DFT results

Y4GeTe3 (No. 65) by r²SCAN+rVV10 => volume 28.3 Å³ per atom
La5Sn3 (No. 193) by r²SCAN+rVV10 => volume 34.2 Å³ per atom
Nb2C (Pbcn) by r²SCAN => volume 14.0 Å³ per atom
Li2ThPt2 (No. 166) by r²SCAN => volume 18.4 Å³ per atom
DyPd8P2 (No. 12) by r²SCAN => volume 15.9 Å³ per atom
PbSn(BO3)2 (No. 148) by HSE06 => volume 12.2 Å³ per atom
Ag5Al3 (No. 12) by r²SCAN => volume 16.5 Å³ per atom
TlTeSe2 (No. 2) by HSE06+D3 => volume 28.4 Å³ per atom